Simulation summary

N adatom on fluorinated rutile GeO2(110) carrying 5.6 nm⁻² terminal F and 5.6 nm⁻² bridging F, coverage 0.93 per nm², reacted: NF (with F from the surface, on Ge) | rev-vdW-DF2//r2SCAN+rVV10 (remark: not checked against measurements; depends on the slab's thickness; other products may be lower) | reactive adsorption energy from the gas (negative if exothermic): -0.84 eV